First-principles data

Formula	Space group	Functional	Result
Hf3Rh4Ta	Cm, monoclinic	DFT (r2SCAN)	V/N 17 Å^3/atom
AsBeGeP	I2_12_12_1, orthorhombic	hybrid DFT (HSE06)	calculated smallest direct gap 1.760 eV